First-principles data

Q: What does PBE+U give for Cs3LiCrO4 [C2/c]?
A: The magnetic moment per atom is 0.22 μ_B/atom.

Task: estimate the PBE result for YLaAl₂O₆ [P3̄m1].
Answer: bulk modulus K 156 GPa